Calculated properties

According to r2SCAN, a Zn atom (bonded to 5 O; to 4 O without the defect; 2.37 Å from the defect) at interstitial H (charge -1; as a hydroxyl; nearest metals Zn at 2.4 Å, Zn at 2.4 Å, In at 2.6 Å, Zn at 2.7 Å and Zn at 2.7 Å) in amorphous In-Ga-Zn-O (In:Ga:Zn = 1:3:6) (remark: such values missed their lab check; a learned potential made the glass; metals trap two of the electrons, and in HSE06 such forms are almost never as stable as charge +1) has a ⁶⁷Zn NQCC (C_Q) of -12.7 MHz and a quadrupole asymmetry parameter η of 0.27.
According to transition-state theory on r2SCAN-D4//PBE0-D3(BJ), the gas-phase reaction Mo(OMe)6 → MoH(OMe)5 + HCHO (remark: not checked against measurements) has a log10[k∞(200 °C)/s⁻¹] of -10.3, a log10[k∞(300 °C)/s⁻¹] of -6.2 and a log10[k∞(400 °C)/s⁻¹] of -3.3.
According to LDA, wurtzite AlN with Si on 8.33% of the cation sites and C on 8.33% of the anion sites (stress-free, one quasi-random Al44Si4C4N44 cell) has a c-axis longitudinal acoustic velocity with piezoelectric stiffening of 10.98 km/s.
According to r2SCAN, a hydrogen interstitial in zinc-blende GaAs (q = +1) (remark: such values missed their lab check; one k-point can split like atoms by about 0.3 eV) has an initial-state chemical shift of the arsenic 3d binding energy for one atom 1.5 Å from the centre of the defect, referenced to the perfect lattice of 0.81 eV, an initial-state As 3d core-level binding-energy shift relative to the perfect crystal, averaged over 3 atoms 3.2 Å from the defect center of 0.37 eV and an initial-state As 3d core-level binding-energy shift relative to the perfect crystal, averaged over 6 atoms 4.2 Å from the defect center of 0.25 eV.
At the r2SCAN+rVV10 level, the reaction O-H* + SiH2I2 → O-SiHI2* + H2 on methylated amorphous SiO2 (a model of SiOCH), with 2.8 Si-CH3 and 1.4 OH per nm² (1.45 nm² cell) (remark: this method missed its lab check on barriers; one patch of a glass that a learned potential made; the slab may have a lower form) shows a reaction barrier from the adsorbed state of 1.47 eV and a saddle-point energy relative to the isolated reactants of 0.90 eV.
At the HSE06-D3(BJ)//r2SCAN+rVV10 level, the reaction HfI* + 3 F* → Hf vacancy + HfF3I(g) at a top Hf atom (originally bonded to 5 F and 1 O) on amorphous HfO₂ with 6.7 F/nm² (surface area of 1.19 nm² per cell) (remark: not checked against measurements; one patch of a glass that a learned potential made; the surface is metastable, as it has a lower form) shows an E_des of the etch product of 4.22 eV.
According to HSE06 on r2SCAN geometries, one Pb interstitial in FSG (SiOF) with 7% F (+1 charge state, average over supercells) (remark: not checked against measurements; the glass is a bond-switching model) has an energy barrier to migrate 10 Å from the most stable site of 1.29 eV.
At the r2SCAN level, an O atom (neighbours In at 2.04 Å (which has 4 O), Zn at 2.05 Å (5 O), Zn at 2.06 Å (4 O), In at 2.20 Å (4 O); 2.32 Å from the defect) at an O vacancy holding one H (charge +1; as H on metal; the missing O was bonded to 4 In; nearest metals In at 1.9 Å, In at 2.2 Å, In at 2.5 Å, Zn at 2.9 Å and In at 2.9 Å) in amorphous InZnO_x (In/Zn = 1/2) (remark: such values missed their lab check; a learned potential made the glass) shows an oxygen-17 quadrupolar coupling C_Q of 4.09 MHz and a quadrupole asymmetry parameter η of 0.25.